SevenNet-0 (machine-learned potential) gives ZrHf3O8 [Immm] a ΔE_f of -3.51 eV per atom. DFT-r2SCAN predicts that GaAlAs2 [P3m1] has a ΔE_f of -0.54 eV per atom. vdW-DF-cx gives Ba₃VO₅ [I4/mcm, #140] a magnetization M of 0.11 Bohr magnetons per atom. DFT-PBE gives RhCuAl₂ [Fm3̄m, #225] (under +3.38% shear between [001] and [110]) a DOS within ~0.2 eV of E_F of 0.361 states/eV per atom, an average electron speed at the Fermi level of 8.336 10⁵ m/s and a strain energy of 4.267 meV per atom. HSE06@PBE gives Cs₂LiInCl₆ [P4/mmm, #123] a calculated minimum direct band gap of 2.545 eV. DFT-r2SCAN predicts that Sr₃HfTi₂O₉ [P4/mmm, #123] (remark: doubtful) has a hole eff. mass (directional harmonic avg.) of 1.307 mₑ. PET-OMat-S (machine-learned potential) predicts that Zn₆SeS₂Te₃ [P31m, #157] has a lowest optical-branch frequency at the BZ center (negative for an imaginary mode) of 44.81 cm^-1. DFT-PBE predicts that ordered Hg₀.₅Zn₀.₅S [R3m, #160] has a lattice parameter a of 4.029 angstrom, a length of lattice vector c of 19.99 angstrom, a theoretical density of 5.852 g cm⁻³, an average distance from each atom to its closest neighbor of 2.417 angstrom, a minimum first-shell coordination distance d_min of Zn of 2.341 angstrom and a longest Zn–neighbour distance in the first coordination sphere of 2.429 angstrom. DFT-r2SCAN predicts that Hf₂TiWSi₈ [C222, #21] (remark: doubtful: it includes the strain energy of another functional's geometry) has a ΔE_f of -0.40 eV per atom. rSCAN gives a two-dimensional crystal of ordered W₀.₅Mo₀.₅Se₂ an ionization potential (IP) of 5.50 eV. DFT-r2SCAN predicts that ordered AlP₀.₅As₀.₅ [Cm, #8] (remark: doubtful) has an electron effective mass m* of 0.32 mₑ. DFT-PBE predicts that CuCo2 [P-6m2] has a theoretical density of 8.920 g cm⁻³, an average distance from each atom to its closest neighbor of 2.463 angstrom, a lattice parameter a of 2.503 angstrom, a length of lattice vector c of 24.90 angstrom and an average nearest-neighbor distance at the 12-coordinate Cu site of 2.539 angstrom.